DFT results

crystal & space group & system & theory & remark & energy of substitution [eV] \\
\hline
Ta$_3$Al$_2$C & P4$_1$32 & F dopant on a C site (FC), site fraction 1/4 & N12 & - & 0.66 \\
VW$_2$GeSi$_5$ & I4mm & Ta dopant on a vanadium site (Ta$_{V}$), site fraction 1/4 & optB88-vdW & doubtful: it includes the strain energy of another functional's geometry & 0.11 \\
In$_3$Te$_4$ & P-43m & Pb dopant on an In site (PbIn), site fraction 1/12 & OFR2 & - & -0.14 \\
HfPd$_9$Zn$_2$ & P4/mmm & Pt dopant on a Pd site (PtPd) (site 2 of 4), site fraction 1/36 & r²SCAN & - & -0.05 \\
Al$_6$PAs$_4$Sb & Pm & Se dopant on a Sb site (SeSb), site fraction 1/4 & r²SCAN & doubtful & -0.59 \\
Mn$_2$CoGe & F-43m & Ga dopant on a Co site (GaCo), site fraction 1/8 & r²SCAN & doubtful: the cells may be in different spin or electronic states, so their differences needn't come from the stated change & -1.30 \\
Nb$_3$GaC$_2$ & P6$_3$/mmc & Zr dopant on a Nb site (ZrNb) (3-fold site), site fraction 1/24 & r2SCAN+SOC & doubtful: it includes the strain energy of another functional's geometry & -0.44 \\
orthorhombic BeSiN$_2$ & - & Rh dopant on a Si site (RhSi), site fraction 1/8 & r²SCAN & - & 7.48 \\
PtPd$_6$Ag & Fm-3m & Cd dopant on a Pd site (CdPd), site fraction 1/24 & SevenNet-l3i5 (machine-learned potential) & - & -0.90 \\
alpha-GeTe & - & Co dopant on a Ge site (CoGe), site fraction 1/16 & PBEsol & doubtful & 1.31 \\
WMoC$_2$ & Imm2 & Se dopant on a C site (SeC) (next to 4 Mo and 2 W), site fraction 1/16 & PBEsol & - & 2.71 \\
Ti4Si2CN & P-3m1 & Ge substituting for Si, 1 in 8 & MACE-MPA-0 (machine-learned potential) & - & 0.01 \\
SnHgCu2Te4 & I-42m & Bi_Hg, 1 in 4 & r2SCAN+SOC & - & 1.19 \\
Zn7S4Se3 & R3 & I substituting for Se, 1 in 6 & rMS-RPBEl & doubtful: it includes the strain energy of another functional's geometry & 2.50 \\
wolframite-type NiWO$_4$ & - & Gd dopant on a W site (GdW), site fraction 1/4 & r²SCAN & not the ground state; doubtful: it includes the strain energy of another functional's geometry & 1.64 \\
Co2AlSi2 & P-3m1 & Sb substituting for Co, 1 in 12 & PBEsol & - & 5.11 \\
LuAlB$_2$O$_6$ & R-3 & N dopant on an O site (NO), site fraction 1/24 & r2SCAN+D3(BJ) & - & 5.12 \\
Sc$_4$Rh$_2$PtGa & R-3m & Al dopant on a Ga site (AlGa), site fraction 1/4 & HSE06 & - & 0.34 \\
LaPt$_4$Al$_3$ & R-3m & Zn dopant on an Al site (ZnAl) (8-fold site), site fraction 1/21 & PBEsol & - & 1.05 \\
Mo$_2$S$_3$Te & P-3m1 & Se dopant on a Te site (SeTe), site fraction 1/6 & r2SCAN+D3(BJ) & - & -1.03 \\
ZrOsAs & P31m & Sb dopant on an As site (SbAs) (next to 6 Os and 3 Zr), site fraction 1/9 & r²SCAN & - & 0.95 \\
Ta$_2$WMoSe$_8$ & P3m1 & S dopant on a Se site (SSe) (site 1 of 8), site fraction 1/24 & SevenNet-0 (machine-learned potential) & doubtful: it includes the strain energy of another functional's geometry & -0.43 \\
karrooite (MgTi2O5) & Cmcm & Ta substituting for Ti, 1 in 12 & vdW-DF & doubtful: it includes the strain energy of another functional's geometry & 0.96 \\
Nb$_4$SnC$_2$P & P-6m2 & Al dopant on a Sn site (AlSn), site fraction 1/4 & PET-MAD-S 1.6 (machine-learned potential) & - & -0.48 \\
BaRh4Si4 & I4/m & As substituting for Si, 1 in 12 & HSE06 & doubtful: it includes the strain energy of another functional's geometry & 0.52 \\
C15 TaV$_2$ & Fd-3m & Ti dopant on a vanadium site (Ti$_{V}$), site fraction 1/16 & WC & doubtful: it includes the strain energy of another functional's geometry & 0.62 \\
RbNaS & P4/nmm & Pb dopant on a Na site (PbNa), site fraction 1/8 & HSE06 & doubtful: it includes the strain energy of another functional's geometry & 3.30 \\
Ba$_2$Nb$_5$O$_9$ & P4/mmm & Hf dopant on a Ba site (HfBa), site fraction 1/4 & PET-MAD-S 1.6 (machine-learned potential) & - & 4.75 \\
In$_3$B$_2$As$_4$Sb & P1 & Se dopant on an As site (SeAs) (site 2 of 4), site fraction 1/16 & TM & doubtful: it includes the strain energy of another functional's geometry & -0.23 \\
hcp Al & - & Sn on a lattice site (SnAl), site fraction 1/48 & MACE-MPA-0 (machine-learned potential) & - & 0.73 \\
C14 TiZn$_2$ & P6$_3$/mmc & Ni dopant on a Zn site (NiZn) (12-fold site), site fraction 1/24 & HSE06 & - & -0.09 \\
BaMg$_2$AgGa & I4mm & La dopant on a Ba site (LaBa), site fraction 1/5 & PET-OMat-S (machine-learned potential) & doubtful: it relaxed to a cell whose proportions differ from the given one's by over 8% & -0.22 \\